DFT results

zinc blende GaN co-doped with 8.33% Li and 8.33% Ta on the cation sites, fully relaxed, single Ga40Li4Ta4N48 SQS / HSE06 on r2SCAN+rVV10 geometries (remark: not checked against measurements) / valence band offset relative to the wurtzite phase (anion-aligned) 0.46 eV / lowest unoccupied level relative to that of the wurtzite phase, aligned at the anions 0.32 eV
zinc blende GaN co-doped with 25% Be and 25% Si on the cation sites, fully relaxed, single Ga24Be12Si12N48 SQS / HSE06 on r2SCAN+rVV10 geometries (remark: not checked against measurements) / valence band offset relative to the wurtzite phase (anion-aligned) -0.26 eV / lowest unoccupied level relative to that of the wurtzite phase, aligned at the anions -0.25 eV
NaCl-type AlN with 25% Mg and 25% Hf substitution on the cation sublattice, fully relaxed, single Al24Mg12Hf12N48 SQS / HSE06 on r2SCAN+rVV10 geometries (remark: not checked against measurements) / valence band offset relative to the wurtzite phase (anion-aligned) -0.15 eV / lowest unoccupied level relative to that of the wurtzite phase, aligned at the anions -0.62 eV
planar-constrained hexagonal h-Zn0.67Mg0.33O doped with Ce on 2.08% of cation sites and charge-balanced by 2.08% cation vacancies, fully relaxed, single Zn30Mg16CeO48 SQS / HSE06 on r2SCAN+rVV10 geometries (remark: not checked against measurements) / valence band offset relative to the wurtzite phase (anion-aligned) 0.12 eV / lowest unoccupied level relative to that of the wurtzite phase, aligned at the anions 0.30 eV